DFT results

formula, system, functional, remark, result
p(2×2) asymmetric-dimer reconstruction of clean Si(100), "surface Si atom (bonded to 3 Si, and to N of the adsorbate; 0.2 Å below the adsorbate-free surface's top heavy atom) beside the adsorbed product of the step HfCp(NMe2)3 → Hf(C5H5)(NMe2)2* + NMe2*, coverage 0.85 × 10¹⁴ cm⁻²", PBEsol ΔSCF on r2SCAN+rVV10 geometries, "its lab check passed, but had no case like this; the product may have lower forms", "Si 2p3/2 core-level binding energy (CLBE, from the surface's pre-adsorption vacuum level, aligned to one measured peak) 104.56 eV; Si 2p3/2 BE shift from the substrate signal 0.22 eV"
pristine (001) facet of C54-type TiSi₂, "surface Si atom (bonded to 3 Si and 4 Ti, and to Si of the adsorbate; level with the adsorbate-free surface's top heavy atom) beside reacted SiCl4 (split into Cl3Si (on Si and Ti) and Cl (on Ti)), coverage 0.64 × 10¹⁴ cm⁻²", RPBE ΔSCF on r2SCAN+rVV10 geometries, "its lab check passed, but had no case like this; the thin slab distorts; the surface is metastable, as it has a lower form; other products may be lower", "Si 2p3/2 binding energy (referenced to the Fermi level, calibrated to one measured line) 99.39 eV; Si 2p3/2 BE shift from the substrate signal 0.32 eV"
(0001) surface of β-Si₃N₄ with NH₂ and NH coverages of 6.0 and 6.0 nm⁻², "Si atom (in C4H12NSi; bonded to 2 H and N, and to N of the surface) of the adsorbed product of the step N-H* + SiH2(NHtBu)2 → N-SiH2(NHtBu)* + tBuNH2, coverage 0.67 × 10¹⁴ cm⁻²", PBEsol ΔSCF on r2SCAN+rVV10 geometries, "its lab check passed, but had no case like this; the product may have lower forms", "Si 2p3/2 core-level binding energy (CLBE, from the surface's pre-adsorption vacuum level, aligned to one measured peak) 105.03 eV; Si 2p3/2 BE shift from the substrate signal 0.48 eV"
clean NiSi(010) surface (indexed in Pnma with b as the shortest axis), "surface Si atom (bonded to 4 Ni and Si, and to Ti of the adsorbate; 0.2 Å above the adsorbate-free surface's top heavy atom) beside intact adsorbed TiCl4, coverage 0.89 × 10¹⁴ cm⁻²", PBEsol ΔSCF on r2SCAN+rVV10 geometries, "its lab check passed, but had no case like this; the thin slab distorts; the surface is metastable, as it has a lower form; may be in another magnetic state; at best metastable, as a reacted form is lower", "Si 2p3/2 binding energy (referenced to the Fermi level, calibrated to one measured line) 98.99 eV; Si 2p3/2 BE shift from the substrate signal -0.77 eV"
amorphous HfO2 with 6.7 OH per nm², "Si atom (in C3H9Si; bonded to 3 C, and to O of the surface) of the adsorbed product of the step O-H* + SiMe3(NMe2) → O-SiMe3* + HNMe2, coverage 0.84 per nm²", r2SCAN ΔSCF on r2SCAN+rVV10 geometries, "its lab check passed, but had no case like this; one small patch, and a learned potential made the glass; the product may have lower forms", "Si 2p3/2 core-level binding energy (CLBE, from the surface's pre-adsorption vacuum level, aligned to one measured peak) 105.13 eV"
amorphous SiO2 with 2.1 OSiMe3 and 2.1 OH per nm², "surface Si atom (bonded to O and 2 C, and to O of the adsorbate; 1.6 Å below the adsorbate-free surface's top heavy atom) beside reacted RuO4 (turned into CH3O4Ru (with CH3 from the slab, on Si)), coverage 0.69 per nm²", r2SCAN ΔSCF on r2SCAN+rVV10 geometries, "its lab check passed, but had no case like this; one small patch, and a learned potential made the glass; the surface is metastable, as it has a lower form; other products may be lower", "Si 2p3/2 core-level binding energy (CLBE, from the surface's pre-adsorption vacuum level, aligned to one measured peak) 106.35 eV; Si 2p3/2 BE shift from the substrate signal -2.03 eV; initial-state contribution to the substrate-referenced silicon 2p3/2 binding-energy shift -1.68 eV; Si 2p3/2 core-level shift from the substrate line (final-state part only) -0.35 eV"
pristine rhodium (111) substrate, "Si atom (in ClSi; bonded to Cl, and to 3 Rh of the surface) of reacted SiH3Cl (split into ClSi (on Rh) and 3 × H (on Rh)), coverage 1.01 × 10¹⁴ cm⁻²", r2SCAN ΔSCF on r2SCAN+rVV10 geometries, "its lab check passed, but had no case like this; other products may be lower", "Si 2p3/2 binding energy (referenced to the Fermi level, calibrated to one measured line) 99.70 eV"
pristine molybdenum (110) substrate, "Si atom (bonded to 4 Cl) of intact adsorbed SiCl4, coverage 0.89 × 10¹⁴ cm⁻²", RPBE ΔSCF on r2SCAN+rVV10 geometries, "its lab check passed, but had no case like this; at best metastable, as a reacted form is lower", "Si 2p3/2 binding energy (referenced to the Fermi level, calibrated to one measured line) 102.98 eV"
clean Si-Co-Si trilayer-terminated CoSi₂(111), "surface Si atom (bonded to 3 Co and 2 Si, and to F of the adsorbate; 0.1 Å above the adsorbate-free surface's top heavy atom; one of 2 alike) beside reacted SF6 (split into F3S (on Co) and 3 × F (on Si)), coverage 0.91 × 10¹⁴ cm⁻²", RPBE ΔSCF on r2SCAN+rVV10 geometries, "its lab check passed, but had no case like this; other products may be lower", "Si 2p3/2 binding energy (referenced to the Fermi level, calibrated to one measured line) 100.13 eV; Si 2p3/2 BE shift from the substrate signal 0.63 eV"
bare Cu(111), "Si atom (bonded to 3 H, and to 2 Cu of the surface) of intact adsorbed Si2H6, coverage 1.14 per nm²", r2SCAN ΔSCF on r2SCAN+rVV10 geometries, "its lab check passed, but had no case like this; partly dissociated, with a bond stretched by over 18%; at best metastable, as a reacted form is lower", "Si 2p3/2 binding energy (referenced to the Fermi level, calibrated to one measured line) 99.80 eV"
amorphous Al₂O₃ with a surface fluorine density of 7.2 nm⁻², "Si atom (bonded to 3 C and Cl) of intact adsorbed SiMe3Cl, coverage 0.90 × 10¹⁴ cm⁻²", HSE06 ΔSCF on r2SCAN+rVV10 geometries, "its lab check passed, but had no case like this; one small patch, and a learned potential made the glass; the surface is metastable, as it has a lower form", "Si 2p3/2 core-level binding energy (CLBE, from the surface's pre-adsorption vacuum level, aligned to one measured peak) 107.71 eV"
dimerized (100) surface of Si₀.₅Ge₀.₅ with (2×1) periodicity and one hydrogen atom adsorbed on each dimer atom, "surface Si atom (bonded to Si and Ge, and to 2 F of the adsorbate; level with the adsorbate-free surface's top heavy atom) beside reacted SF6 (split into F4S (with no bond to the surface) and 2 × F (on Si)), coverage 0.82 × 10¹⁴ cm⁻²", PBEsol ΔSCF on r2SCAN+rVV10 geometries, "its lab check passed, but had no case like this; one random arrangement of the alloy; other products may be lower", "Si 2p3/2 core-level binding energy (CLBE, from the surface's pre-adsorption vacuum level, aligned to one measured peak) 106.10 eV; Si 2p3/2 BE shift from the substrate signal 2.02 eV"
O(2×2)/Ru(0001) surface with hcp-site O at 1/4 ML coverage, "Si atom (in Cl2Si; bonded to 2 Cl, and to O and Ru of the surface) of reacted SiCl4 (split into Cl2Si (on O and Ru) and 2 × Cl (on Ru)), coverage 0.99 × 10¹⁴ cm⁻²", RPBE ΔSCF on r2SCAN+rVV10 geometries, "its lab check passed, but had no case like this; other products may be lower", "Si 2p3/2 binding energy (referenced to the Fermi level, calibrated to one measured line) 100.77 eV"
pristine GaAs (110) facet, "Si atom (bonded to N and 3 C) of intact adsorbed SiMe3(NMe2), coverage 0.74 × 10¹⁴ cm⁻²", r2SCAN ΔSCF on r2SCAN+rVV10 geometries, "its lab check passed, but had no case like this", "Si 2p3/2 core-level binding energy (CLBE, from the surface's pre-adsorption vacuum level, aligned to one measured peak) 106.26 eV"
bare RuAl(110), "Si atom (in C6H18N3Si; bonded to 3 N, and to Ru of the surface) of reacted SiH(NMe2)3 (split into C6H18N3Si (on Ru) and H (on Ru)), coverage 1.00 per nm²", PBEsol ΔSCF on r2SCAN+rVV10 geometries, "its lab check passed, but had no case like this; other products may be lower", "Si 2p3/2 binding energy (referenced to the Fermi level, calibrated to one measured line) 100.49 eV"
hydroxyl-terminated MgO(111) with 13.1 bridging OH groups per square nanometer, "Si atom (in C3H9Si; bonded to 3 C, and to O of the surface) of the adsorbed product of the step O-H* + SiMe3(NMe2) → O-SiMe3* + HNMe2, coverage 1.09 × 10¹⁴ cm⁻²", HSE06 ΔSCF on r2SCAN+rVV10 geometries, "its lab check passed, but had no case like this; the product may have lower forms", "Si 2p3/2 core-level binding energy (CLBE, from the surface's pre-adsorption vacuum level, aligned to one measured peak) 104.19 eV"
bare monoclinic ZrO2(-111), "Si atom (in C3H9Si; bonded to 3 C, and to O of the surface) of reacted SiHMe3 (split into C3H9Si (on O) and H (on Zr)), coverage 0.75 per nm²", r2SCAN ΔSCF on r2SCAN+rVV10 geometries, "its lab check passed, but had no case like this; other products may be lower", "Si 2p3/2 core-level binding energy (CLBE, from the surface's pre-adsorption vacuum level, aligned to one measured peak) 105.99 eV"